{"formula": "MnPt8Cu2", "sg": "C2/m, #12", "xc": "r²SCAN", "volume [Å3/atom]": 15}
{"formula": "CaLaAu3", "sg": "Cmcm, #63", "xc": "r²SCAN", "volume [Å3/atom]": 25}
{"formula": "Ca2Pd4SbAs3", "sg": "P-4m2, #115", "xc": "r²SCAN", "plasma frequency [eV]": 3.95, "Fermi-surface rms average of vF [×10⁵ m/s]": 5.53, "resistivity–mean free path product (ρλ) [×10⁻¹⁶ Ω m²]": 18.0, "min. plasma freq. [eV]": 3.93, "ωp,max [eV]": 3.97, "ρλ product along the best axis [×10⁻¹⁶ Ω m²]": 17.5}
{"formula": "YScRuRh", "sg": "P4mm, #99", "xc": "r²SCAN", "ε1 at 633 nm": -2.4, "imaginary part of the relative permittivity at 633 nm": 12}
{"formula": "Ag2NbO2(PO4)", "sg": "C2/m, #12", "xc": "r²SCAN shifted to the HSE06 gap", "index of refraction along b at a wavelength of 589 nm": 1.93, "refractive index at 589 nm at 27° to the c axis": 1.99, "refractive index at 589 nm for light polarized at 24° to a": 2.08}
{"formula": "La3Ir4Si4", "sg": "Immm, #71", "xc": "r²SCAN", "ρλ figure of merit along the worst transport axis [×10⁻¹⁶ Ω m²]": 52.5}
{"formula": "C24H26N4O14Zn", "sg": "P-1", "xc": "r²SCAN+rVV10", "mean Bader atomic volume of nitrogen [Å3]": 8.2, "mean Bader atomic volume of hydrogen [Å3]": 4.6, "mean Bader atomic volume of zinc [Å3]": 8.8, "mean Bader atomic volume of carbon [Å3]": 9.8, "mean Bader atomic volume of oxygen [Å3]": 16.5}
{"formula": "Pt2CuIn", "sg": "I4/mmm, #139", "xc": "r²SCAN", "density of states at the Fermi level with spin-orbit coupling [per eV per atom]": 0.27}
{"formula": "Rb3TlCe3Se8", "sg": "R-3m", "xc": "r²SCAN+rVV10", "Ce 4f orbital occupancy per atom": 1.1, "cerium 4f band centre (filled states only, Fermi level at zero) [eV]": -0.57, "Se 4p orbital occupancy per atom": 4.7, "selenium 4p band centre (filled states only, Fermi level at zero) [eV]": -2.04}
{"formula": "Zr5GeBi3", "sg": "P63/mcm, #193", "xc": "r²SCAN", "Bi 6s orbital occupancy per atom": 1.6, "bismuth 6s band centre (filled states only, Fermi level at zero) [eV]": -12.09, "Bi 6p orbital occupancy per atom": 3.5, "bismuth 6p band centre (filled states only, Fermi level at zero) [eV]": -3.91}
{"formula": "Na3Li2PuO6", "sg": "C2/m, #12", "xc": "r²SCAN", "total magnetic moment per atom [μB per atom]": 0.1}
{"formula": "BaCu2ZrS4", "sg": "I222, #23", "xc": "r²SCAN", "nearest-neighbour bond length d(Cu–S) [angstrom]": 2.18, "nearest-neighbour bond length d(Zr–S) [angstrom]": 2.43, "nearest-neighbour bond length d(Ba–S) [angstrom]": 3.29}